According to r2SCAN meta-GGA, CuInSnSe4 (space group Imma) has a crystal density of 6.003 g/cm³, a nearest-neighbor distance averaged over all atoms of 2.519 Å, a length of lattice vector a of 7.813 Å, a cell parameter along the b axis of 7.852 Å, a unit-cell parameter c of 11.05 Å and an average In-site bond length (6 nearest neighbors) of 2.748 Å. In the lab, CuInSnSe4 (tetragonal) shows a density of 5.7 g/cm³ (experimental).

At the r²SCAN+rVV10 level, HfSnPt2S8 (hafnium tin platinum sulfide) (space group P2/m) shows a crystal density of 6.249 g/cm³, a nearest-neighbor distance averaged over all atoms of 2.467 Å, a length of lattice vector a of 6.237 Å, a cell parameter along the b axis of 3.588 Å, a unit-cell parameter c of 11.21 Å and a lattice angle β of the conventional cell of 90.62 °.

According to r2SCAN meta-GGA, the Ti-Cu-Ga compound TiCu2Ga (space group Fm-3m) has a crystal density of 7.648 g/cm³, a nearest-neighbor distance averaged over all atoms of 2.584 Å, a length of lattice vector a of 5.967 Å and an average Cu-site bond length (8 nearest neighbors) of 2.584 Å.

According to r2SCAN meta-GGA, In4N3P (space group Cm) has a crystal density of 6.182 g/cm³, a nearest-neighbor distance averaged over all atoms of 2.224 Å, a length of lattice vector a of 13.62 Å, a cell parameter along the b axis of 3.701 Å, a unit-cell parameter c of 6.393 Å and a lattice angle β of the conventional cell of 117.5 °.

At the r2SCAN meta-GGA level, SnPd2Te3Se3 (space group P3m1) shows a crystal density of 6.984 g/cm³, a nearest-neighbor distance averaged over all atoms of 2.688 Å, a length of lattice vector a of 3.961 Å, a unit-cell parameter c of 16.65 Å and an average Sn-site bond length (6 nearest neighbors) of 2.844 Å.

At the r²SCAN+D3(BJ) level, ZrSe2 (zirconium selenide) (space group R-3m) shows a crystal density of 5.330 g/cm³, a nearest-neighbor distance averaged over all atoms of 2.690 Å, a length of lattice vector a of 3.787 Å, a unit-cell parameter c of 37.50 Å and an average Se-site bond length (3 nearest neighbors) of 2.690 Å. As measured, ZrSe2 (P-3m1) has a density of 5.47 g/cm³.

At the r2SCAN meta-GGA level, the Nb-Mn-Pd compound NbMn3Pd12 (space group P4/mmm) shows a crystal density of 10.61 g/cm³, a nearest-neighbor distance averaged over all atoms of 2.747 Å, a length of lattice vector a of 3.919 Å, a unit-cell parameter c of 15.64 Å and an average Nb-site bond length (12 nearest neighbors) of 2.757 Å.

According to DFT (PBEsol), Cu2GaMnSe4 (copper gallium manganese selenide) (space group I-42m) has a crystal density of 5.486 g/cm³, a nearest-neighbor distance averaged over all atoms of 2.393 Å, a length of lattice vector a of 5.580 Å, a unit-cell parameter c of 11.04 Å and an average Ga-site bond length (4 nearest neighbors) of 2.442 Å.